First-principles data

compound & system & functional & Wiberg bond order from Ga to the ligand's ring N & lowest Wiberg bond order from Ga to water & highest Wiberg bond order from Ga to water \\
\hline
aqueous-phase [Ga(C3H4N2)(H2O)5]3+ & octahedral, singlet, ligand bound by 1 ring N, protonated at ring N; ligand, in any protonation state: pyrazole & ωB97M-V/SMD//B3LYP-D4 with no outer waters & 0.50 & 0.38 & 0.40 \\